Calculated properties

compound, symmetry, case, functional, remark, result
AlZr3, Pm-3n, (310) facet, r2SCAN meta-GGA, -, work function 3.69 eV
La2MgSiN4, P21/m, -, r2SCAN+rVV10, -, incompressibility 151 GPa
Fe2Co3Ga, P-3m1, (11-20) surface, r2SCAN meta-GGA, -, work function 4.77 eV
NiN4O6, Pc, -, r2SCAN+U+rVV10, -, V/N 13.2 Å^3/atom
W5Nb4, Im-3m, -, r2SCAN meta-GGA, -, theoretical density 14.29 g/cm³; formation energy with respect to competing phases 18 meV atom⁻¹; atomisation energy per atom 7.33 eV/atom; density of states at the Fermi level 0.53 per eV per atom
Sn2Zr2Y3Sb, I4/mmm, -, r2SCAN meta-GGA, the magnetic order is undecided, highest magnetic moment on any atom 0.28 μB; magnetisation μ0M 0.00 T; Fermi-level spin polarization magnitude 0.00 %; energy advantage of parallel spin alignment over the best alternative arrangement -3 meV per magnetic atom
TaTlO3, Pm-3m, (210) facet, r2SCAN+rVV10, -, surface formation energy 0.87 J m-2
Zr2Cr2SiO12, Pbcn, -, r2SCAN meta-GGA, -, shear modulus G 28 GPa; modulus of elasticity in tension 69 GPa
Al2Co3Ge4, P-3m1, "(0001) facet, slab: large", the study of adsorption in BEEF-vdW (on RPBE's structures), -, Bayesian error estimate for the COOH adsorption energy (BEEF-vdW) 0.22 eV; Bayesian error estimate for the HCOO adsorption energy (BEEF-vdW) 0.24 eV; BEEF-vdW ensemble standard deviation of E_ads(COOH) − E_ads(HCOO) 0.17 eV
AlReW4Si4, P4/nmm, "(001) facet, slab: large", RPBE, -, DFT (RPBE) adsorption energy for H* -0.34 eV
CrMnCuO4, P4122, -, r2SCAN+U, -, net magnetization 0.86 Bohr magnetons per atom
ThLaCsGeS2, P3m1, (01-12) facet, r2SCAN+rVV10, may be polar, surface formation energy 0.63 J m-2
Zr2HfC3, C2/m, -, r2SCAN meta-GGA, -, net magnetization 0.00 Bohr magnetons per atom
ordered In0.25Ga0.75Te, R3m, -, r2SCAN+rVV10, -, shear modulus G 16 GPa; modulus of elasticity in tension 39 GPa
tetragonal zinc diphosphide, -, (001) facet, r2SCAN meta-GGA, -, surface formation energy 0.62 J m-2
Cu3Os5Er8, Pm-3m, -, r2SCAN meta-GGA, 4f moments left out, net magnetization 0.00 Bohr magnetons per atom
La7Ti8Sb8AsO48, P3, (10-11) surface, r2SCAN meta-GGA, may be polar, surface formation energy 0.98 J m-2
YCo5, P6/mmm, (30-31) surface, r2SCAN meta-GGA, -, surface formation energy 2.04 J m-2
Sc2CdSeS3, R-3m, (01-12) facet, r2SCAN+rVV10, may be polar, surface formation energy 0.86 J m-2
FeMo12Si3, Pmmm, -, r2SCAN meta-GGA, -, net magnetization 0.00 Bohr magnetons per atom
Bi2La4O, I4/mmm, (112) facet, RPBE, -, DFT (RPBE) adsorption energy for N* -2.45 eV
strontium oxyorthosilicate, P4/ncc, wavelength: 405, HSE06 hybrid DFT, -, 405 nm refractive index calculated with the HSE06 hybrid functional 1.78; double refraction at 405 nm calculated from HSE06 hybrid-functional bands 0.006
SnGe2I6, Fdd2, -, r2SCAN+rVV10, -, calculated bandgap 2.00 eV
SnZr3N, Cmcm, -, r2SCAN meta-GGA, -, shear modulus G 70 GPa; modulus of elasticity in tension 180 GPa